Calculated properties

| Formula | Space group | System | Method | Remark | Result |
|---|---|---|---|---|---|
| tetragonal Al3Ti | I4/mmm | Br trapped at a vacancy of Ti | r²SCAN+rVV10 on rescaled r²SCAN geometries | not checked against measurements | log10 of the vacancies per host atom needed to trap half of the Br (100 °C) -49.2; log10 of the vacancies per host atom needed to trap half of the Br (400 °C) -27.4; log10 of the vacancies per host atom needed to trap half of the Br (800 °C) -17.2 |
| anatase polymorph of TiO2 doped substitutionally with 1 Pb (for Ti) and interstitially with 2 H per 16 formula units | - | most stable of the configurations tested, unstressed, C2 space group, axes in the ideal anatase setting with a ≤ b | DFT-LDA | not checked against measurements | lattice constant a 3.724 Å; lattice constant b 3.724 Å; lattice constant c 10.054 Å; volume per formula unit 34.85 Å³; largest deviation of a cell angle from 90° 0.2 degrees |
| NH2OH-induced Sn-O bond rupture in the Sn(OH)3-OSn(OH)3 cluster model of SnO2 in aqueous media with the reagent's O as the donor atom | - | microsolvated by 3 extra waters, 1 mol/L etchant, metal binds the entering ligand first | ωB97M-V/C-PCM//B3LYP-D4 | this method missed its lab check; includes the metal's uptake of water; the metal may hold too few waters; forms with a further bridge, which can be much lower, were left out | Gibbs energy of the first transition state relative to the separated reactants (Sn-O forms and H transfer, 25 °C) -89.3 kJ/mol; Gibbs energy of the intermediate relative to the separated reactants (with the bond whole and a new group other than water on the metal, 25 °C) -113.4 kJ/mol; Gibbs energy of the second transition state relative to the separated reactants (Sn-O breaks, 25 °C) -74.9 kJ/mol; Gibbs energy of the product complex relative to the separated reactants (25 °C) -75.2 kJ/mol |
| porous organosilicate glass (SiCOH) with two methyl groups to three Si (modelled as Si27C18O45H54) | - | reaction Si-CH3 + CH3OH → Si-OCH3 + CH4 of one molecule with one Si-CH3 bond, at one 1.84 Å bond picked for a low transition state, with the attacked Si bonded to 3 O and 1 C, and the leaving C to 3 H and 1 Si at angles of 110°, 111° and 111° to the bond | rev-vdW-DF2 on r²SCAN+rVV10 geometries | barely checked against measurements; the glass is a bond-switching model; probably about 0.2 eV too low, to judge by coupled cluster on molecules | transition-state energy (relative to the free gas and the empty glass) 1.47 eV; activation barrier (from the molecule's lowest state beside the bond) 1.98 eV |